r2SCAN gives the Rh$_\text{Pt}$ defect in L12 TiPt$_{3}$ (space group Pm$\bar{3}$m, #221) (1 out of 24) a N(E) within ~0.4 eV of E$_{F}$ of 0.549 states/eV per atom.
HSE06+D3(BJ) predicts that the Bi$_\text{Re}$ defect (site 1 of 2) in MoReS$_{2}$Te$_{2}$ (space group P3m1, #156) (1 out of 6) (remark: doubtful: it includes the strain energy of another functional's geometry) has a substitution energy of 1.6 eV.
r2SCAN predicts that the (110) facet of NiCu$_{4}$ (space group I4/m, #87) (7.9 Å thick film) has a surface energy γ of 2.0 J/m^2.
r2SCAN gives C15 YbRh$_{2}$ (remark: 4f moments left out) a N(E) within ~0.4 eV of E$_{F}$ of 0.883 states/eV per atom, a DOS spin polarization near E$_{F}$ of -9.32 % and a maximum atom-resolved spin moment of 0.130 μB.